Computed values

A vacancy of As in cubic BAs (F-43m) (in its lowest form at each charge) was studied in HSE06 (remark: the same atoms are lower as another defect; the spin is unsure; not checked against measurements), where its change in formation energy at a hydrostatic volume change of -1.5% (charge -1, Fermi level at the valence band top) equals -41 meV, its change in formation energy at a hydrostatic volume change of +1.5% (charge -1, Fermi level at the valence band top) equals 25 meV, its change in formation energy at -2% biaxial strain in the (001) plane in the most favourable orientation (charge -1, Fermi level at the valence band top) equals -340 meV, its change in formation energy at +2% biaxial strain in the (001) plane in the most favourable orientation (charge -1, Fermi level at the valence band top) equals -266 meV, its change in formation energy at -1% strain under uniaxial stress along [110] in the most favourable orientation (charge -1, Fermi level at the valence band top) equals -111 meV and its change in formation energy at +1% strain under uniaxial stress along [110] in the most favourable orientation (charge -1, Fermi level at the valence band top) equals -59 meV.

the reaction of adsorbed Al(C2H5)3I with adsorbed TiI3 to give adsorbed Al(C2H5)2I and adsorbed Ti(C2H5)I3 on Al-terminated γ-TiAl(110) was studied in RPBE//rev-vdW-DF2 (remark: this method puts whole depositions too far uphill), where its reaction energy (each species adsorbed separately) equals -0.05 eV.

The etch step *Al + *NH2 + HF(g) + HF(g) → *Al-F + HF(g) + NH3(g) (HF turning NH2 into NH3, with a second HF as the proton's relay) on AlN(10-10), with one NH2 on each top Al and one H on each top N (0.93 nm² cell) was studied in transition-state theory on r2SCAN+rVV10 (remark: not checked against measurements; a higher saddle may lie on the way; the saddle covers only a later part of the step), where its log10 of the rate constant of crossing the barrier in s⁻¹ (from the start of the path, 25 °C) equals 3.3, its log10 of the rate constant of crossing the barrier in s⁻¹ (from the start of the path, 250 °C) equals 7.2 and its log10 of the rate constant of crossing the barrier in s⁻¹ (from the start of the path, 600 °C) equals 9.3.

Within HSE06, interstitial Al in C (Fd-3m) (charge -1) (remark: from a small supercell, whose images affect the defect strongly) is found to have an on-site force constant of Al (softest direction) of 26.0 eV/Å², an on-site force constant of Al (intermediate direction) of 36.7 eV/Å² and an on-site force constant of Al (stiffest direction) of 43.3 eV/Å².

Within r2SCAN, a periodically ordered alloy containing 1 Ge_Si per 2 Si lattice sites in Si (Fd-3m) (neutral SiGe cell of symmetry F-43m, in shear on (111) along [11-2], other stresses relaxed) is found to have a strain energy (at 1.4% shear strain) of 0.7 meV/atom, a strain energy (at 3.5% shear strain) of 4.4 meV/atom, a strain energy (at 7% shear strain) of 17.0 meV/atom, a strain energy (at 10.5% shear strain) of 36.8 meV/atom, a strain energy (at 14% shear strain) of 62.6 meV/atom and a strain energy (at 17.5% shear strain) of 93.1 meV/atom.

Within RPBE//r2SCAN+rVV10, the reaction GeH4(g) → GeH3* + H* (dissociative adsorption; GeH3 goes to the C atom and H to the Si atom) at an atom of a step's edge and a top atom bonded to it (bare Si and bare C) on otherwise H-covered 4H-SiC(000-1) with bilayer steps (2.62 nm² cell) (remark: not checked against measurements) is found to have an adsorption energy before reaction (negative if bound) of 0.18 eV and a reaction energy (from the separated reactants to the product) of -2.09 eV.

Within PBEsol ΔSCF on r2SCAN+rVV10 geometries, a surface Ru atom (bonded to 6 Al and 4 Ru, and to N of the adsorbate; level with the adsorbate-free surface's top heavy atom; one of 2 alike) beside reacted NF3 (split into N (on Al and Ru) and 3 × F (on Al and Ru)) on bare RuAl(110) (coverage 1.00 per nm²) (remark: its lab check passed, but had no case like this; other products may be lower) is found to have a core-level Ru 3d5/2 binding-energy shift (relative to the substrate's own line) of 0.61 eV.

Within B2GP-PLYP-D3(BJ)//ωB97X-D3(BJ), gaseous SnFI (name: fluoroiodotin) (remark: not checked against measurements) is found to have a vertical ionization energy of 9.56 eV, an adiabatic ionization energy of 9.15 eV and an adiabatic electron affinity of 1.50 eV.